| crystal | space group | method | remark | highest zone-center phonon [cm-1] |
|---|---|---|---|---|
| In2GaPAs2 | Imm2 | r2SCAN | without LO-TO splitting | 324 |